{"formula": "BaO6SrZr2", "sg": "P4/mmm", "xc": "DFT-r2SCAN", "density [g cm⁻³]": 5.731, "mean nearest-neighbour distance [Å]": 2.253, "a [Å]": 4.178, "cell parameter along the c axis [Å]": 8.356, "avg. NN distance at the Zr site (6 neighbors) [Å]": 2.089}
{"formula": "pentlandite nonacobalt octasulfide", "case": "+0.75% (001) biaxial strain", "xc": "DFT-PBE", "density [g cm⁻³]": 5.519, "mean nearest-neighbour distance [Å]": 2.148, "minimum distance from S to its nearest neighbors [Å]": 2.102, "maximum first-shell bond length around sulfur [Å]": 2.365, "out-of-plane strain normal to (001) [%]": -0.551, "measured": "unstrained Co9S8 (Fm-3m): density = 5.321 g/cm³ (pycnometry)"}
{"formula": "CMoSnTi", "sg": "Pmm2", "xc": "DFT-PBEsol", "density [g cm⁻³]": 6.600, "mean nearest-neighbour distance [Å]": 2.197, "a [Å]": 3.009, "cell parameter along the b axis [Å]": 3.089, "cell parameter along the c axis [Å]": 7.431, "avg. NN distance at the Ti site (4 neighbors) [Å]": 2.743}
{"formula": "MoS3SeV", "sg": "P3m1", "xc": "PBE+D3(BJ)", "density [g cm⁻³]": 5.075, "mean nearest-neighbour distance [Å]": 2.389, "a [Å]": 3.176, "cell parameter along the c axis [Å]": 12.07, "avg. NN distance at the V site (6 neighbors) [Å]": 2.400}
{"formula": "C5Hf2V2W", "sg": "R-3m", "xc": "DFT-PBEsol", "density [g cm⁻³]": 11.26, "mean nearest-neighbour distance [Å]": 2.157, "a [Å]": 3.092, "cell parameter along the c axis [Å]": 37.55, "avg. NN distance at the Hf site (6 neighbors) [Å]": 2.247}
{"formula": "AgSbO2", "sg": "Pmc21", "xc": "DFT-PBE", "density [g cm⁻³]": 7.007, "mean nearest-neighbour distance [Å]": 2.183, "a [Å]": 4.373, "cell parameter along the b axis [Å]": 5.539, "cell parameter along the c axis [Å]": 5.120, "avg. NN distance at the Sb site (4 neighbors) [Å]": 2.119}
{"formula": "Cu6Nb7", "sg": "R-3m", "xc": "DFT-PBEsol", "density [g cm⁻³]": 8.987, "mean nearest-neighbour distance [Å]": 2.554, "a [Å]": 4.913, "cell parameter along the c axis [Å]": 27.36, "avg. NN distance at the Cu site (12 neighbors) [Å]": 2.699}
{"formula": "O6SW", "sg": "P4/mmm", "xc": "DFT-PBE", "density [g cm⁻³]": 5.215, "mean nearest-neighbour distance [Å]": 1.783, "a [Å]": 3.739, "cell parameter along the c axis [Å]": 7.104, "avg. NN distance at the S site (6 neighbors) [Å]": 1.793}